First-principles data

Q: What does HSE06-D3//r2SCAN+rVV10 give for Ti(NMe2)4 adsorbed on bare Si(100), with buckled dimers (p(2×2)) (coverage 0.85 per nm², intact) (remark: the same calculation in r2SCAN+rVV10 missed its lab check; partly dissociated, with a bond stretched by over 18%)?
A: The adsorption energy, negative when adsorption is favourable is -3.65 eV.

Task: estimate the HSE06-D3//r2SCAN+rVV10 result for TaF5(ads) on a-HfO2, OH site density 6.7 /nm² (coverage 0.84 per nm², intact) (remark: not checked against measurements; one small patch, and a learned potential made the glass; counts from the monomer, though the vapour can be largely dimers).
Answer: adsorption energy, negative when adsorption is favourable -2.36 eV

Q: What does RPBE-D3//r2SCAN+rVV10 give for WCl6 adsorbed on a bare anatase TiO2(101) slab (coverage 0.86 per nm², intact) (remark: not checked against measurements; at best metastable, as a reacted form is lower in r2SCAN+rVV10)?
A: The adsorption energy, negative when adsorption is favourable is -0.65 eV.

Q: What does RPBE-D3//r2SCAN+rVV10 give for 2,2,6,6-tetramethyl-3,5-heptanedione (enol) adsorbed on amorphous SiO2 with 4.1 Si-CH3 per nm² (coverage 0.34 per nm², intact) (remark: not checked against measurements; one small patch, and a learned potential made the glass; at best metastable, as a reacted form is lower in r2SCAN+rVV10)?
A: The adsorption energy, negative when adsorption is favourable is -0.70 eV.

Task: estimate the vdW-DF2 result for CH3Cl adsorbed on the bare (111) facet of Cu (coverage 1.14 per nm², intact) (remark: the same calculation in r2SCAN+rVV10 missed its lab check).
Answer: adsorption energy, negative when adsorption is favourable -0.26 eV

Q: What does ωB97M-V//r2SCAN+rVV10 give for CH3F adsorbed on bare α-Al2O3(0001) (coverage 0.73 per nm², intact) (remark: not checked against measurements)?
A: The adsorption energy, negative when adsorption is favourable is -1.06 eV.

Q: What does RPBE-D3//r2SCAN+rVV10 give for Pt(MeCp)Me3 adsorbed on bare InP(110) (coverage 0.68 per nm², intact) (remark: the same calculation in r2SCAN+rVV10 missed its lab check; partly dissociated, with a bond stretched by over 18%)?
A: The adsorption energy, negative when adsorption is favourable is -1.12 eV.

Q: What does RPBE-D3//r2SCAN+rVV10 give for SiF4 on 4H-SiC(0001) terminated by one OH group per surface Si atom (coverage 1.02 per nm², intact) (remark: not checked against measurements; an idealized termination)?
A: The adsorption energy, negative when adsorption is favourable is -0.23 eV.

Task: estimate the rev-vdW-DF2//r2SCAN+rVV10 result for atomic O adsorbed on fluorinated rutile SnO2(110), with 4.7 terminal F and 4.7 bridging F per nm² (coverage 0.78 per nm²) (remark: not checked against measurements; depends on the slab's thickness).
Answer: adsorption energy, negative when adsorption is favourable -0.88 eV and E_ads (vs. ½ O2) 2.20 eV

Q: What does rev-vdW-DF2 give for Ti(OiPr)4 adsorbed on bare C54-TiSi2(001) (coverage 0.64 per nm², intact) (remark: not checked against measurements; the thin slab distorts; the surface is metastable, as it has a lower form)?
A: The adsorption energy, negative when adsorption is favourable is -3.65 eV.

Q: What does RPBE-D3//r2SCAN+rVV10 give for hexafluorobutadiene adsorbed on β-Si3N4(0001) with 6.0 OH and 6.0 NH per nm² (coverage 0.67 per nm², intact) (remark: not checked against measurements; the surface is metastable, as it has a lower form)?
A: The adsorption energy, negative when adsorption is favourable is -0.35 eV.

Q: What does optB88-vdW//rev-vdW-DF2 give for the AlH2(acac) surface species on the (110) facet of Mo (acac: acetylacetonate) (remark: the same calculation in rev-vdW-DF2 missed its lab check; some starts fell apart, so it may be short-lived)?
A: The surface binding energy of the adsorbate, Eb (negative if bound) is -3.39 eV and the formation energy ΔEf with respect to solid aluminum and gaseous CH4, H2O and H2 is 0.50 eV.

Task: estimate the r2SCAN+rVV10 result for NiCp2 adsorbed on bare Ir(111) (coverage 0.98 per nm², intact) (remark: this method missed its lab check; partly dissociated, with a bond stretched by over 18%).
Answer: adsorption energy, negative when adsorption is favourable -2.71 eV

Task: estimate the r2SCAN+rVV10 result for atomic S adsorbed on bare cubic TaN(100), distorted (coverage 0.65 per nm²) (remark: this method missed its lab check; the thin slab distorts; the surface is metastable, as it has a lower form).
Answer: adsorption energy, negative when adsorption is favourable -5.10 eV

Q: What does r2SCAN+rVV10 give for H2 on Si0.5Ge0.5(100) whose Si–Ge dimers carry OH on Si and H on Ge, alternating sides along the row (coverage 0.82 per nm², intact) (remark: not checked against measurements; one random arrangement of the alloy)?
A: The adsorption energy, negative when adsorption is favourable is -0.07 eV.

Q: What does r2SCAN+rVV10//rev-vdW-DF2 give for Al(N(CH3)2)2(CH3) adsorbed on Al-terminated Al3Ti(110) (remark: the same calculation in rev-vdW-DF2 missed its lab check)?
A: The surface binding energy of the adsorbate, Eb (negative if bound) is -2.80 eV and the formation energy ΔEf with respect to solid aluminum and gaseous CH4, NH3 and H2 is 1.67 eV.

Q: What does rev-vdW-DF2 give for SiMeCl3 adsorbed on Ru(0001), with a full layer of H in fcc hollows (coverage 0.99 per nm², intact) (remark: not checked against measurements)?
A: The adsorption energy, negative when adsorption is favourable is -0.37 eV.

Q: What does r2SCAN+rVV10 give for HfCl4 adsorbed on the bare (110) facet of W (coverage 0.88 per nm², intact) (remark: this method missed its lab check)?
A: The adsorption energy, negative when adsorption is favourable is -3.09 eV.

Task: estimate the optB88-vdW//rev-vdW-DF2 result for the adsorption system AlH3(N(CH3)3) on cobalt (0001) (remark: the same calculation in rev-vdW-DF2 missed its lab check).
Answer: surface binding energy of the adsorbate, Eb (negative if bound) -2.74 eV and formation energy ΔEf with respect to solid aluminum and gaseous CH4, NH3 and H2 -0.36 eV

Task: estimate the RPBE//rev-vdW-DF2 result for HCN* on Al/Co-terminated CoAl(110) (remark: the same calculation in rev-vdW-DF2 missed its lab check).
Answer: surface binding energy of the adsorbate, Eb (negative if bound) -1.47 eV and formation energy referenced to gas-phase CH4, NH3 and H2 1.73 eV

Task: estimate the r2SCAN+rVV10//rev-vdW-DF2 result for the C2H4 adsorbate on Ni(111) (remark: the same calculation in rev-vdW-DF2 missed its lab check).
Answer: surface binding energy of the adsorbate, Eb (negative if bound) -1.29 eV and formation energy relative to CH4(g) and H2(g) 1.33 eV

Task: estimate the RPBE//rev-vdW-DF2 result for SiHI3 adsorbed on Ru/Si-terminated CsCl-type RuSi(110) (remark: the same calculation in rev-vdW-DF2 missed its lab check).
Answer: surface binding energy of the adsorbate, Eb (negative if bound) 0.25 eV and formation energy referenced to gas-phase HI, SiH4 and H2 -1.56 eV

Task: estimate the rev-vdW-DF2//r2SCAN+rVV10 result for HF on the pristine TiO2-terminated (001) surface of tetragonal SrTiO3 (coverage 0.83 per nm², intact) (remark: not checked against measurements; the real surface's reconstruction is left out; at best metastable, as a reacted form is lower in r2SCAN+rVV10).
Answer: adsorption energy, negative when adsorption is favourable -0.46 eV

Q: What does rev-vdW-DF2//r2SCAN+rVV10 give for SF6 adsorbed on hydroxylated hexagonal La2O3(0001), with 10.0 OH per nm² (coverage 0.83 per nm², intact) (remark: not checked against measurements; one of several forms of this termination; the surface is metastable, as it has a lower form; at best metastable, as a reacted form is lower in r2SCAN+rVV10)?
A: The adsorption energy, negative when adsorption is favourable is -0.23 eV.